Computed values

Fd-3m silicon host with titanium impurities at 3.12% occupancy of the Si site (1.5×10²¹ cm⁻³), neutral dopants in a periodic supercell, undoped r2SCAN lattice parameters, without SOC
functional: LAK on r2SCAN geometries
remark: not checked against measurements
mean energy of the Ti d level in the conduction band relative to the VBM: 1.73 eV
Ti d-band minimum in the conduction band (relative to EV): 1.01 eV
top of the Ti d states in the conduction band, measured from the valence band maximum: 2.59 eV
Ti d-level occupancy (level in the CB): 0.0 %
Ti contribution to the Ti d-derived level in the conduction band: 63 %